DFT results

We ran r2SCAN meta-GGA on substitutional P on the Si site with added H near the SiO2/Si(001) interface (3.7 Å into the Si from interface 1) (remark: one site in one model; shallow levels aren't counted; its depth differs with its charge) and found that its stable charge with the Fermi level at the VBM of Si is 1 e and its stable charge with the Fermi level at the CBM of Si is 0.00 e. When an N dangling bond (backed by two Si) near the interface of Si3N4 on Si(111) (0.8 Å into the amorphous Si3N4 from interface 1) is calculated with HSE06 hybrid DFT (remark: one site in one model; shallow levels aren't counted), the stable charge with the Fermi level at the VBM of Si is 0.00 e and the stable charge with the Fermi level at the CBM of Si is -1 e.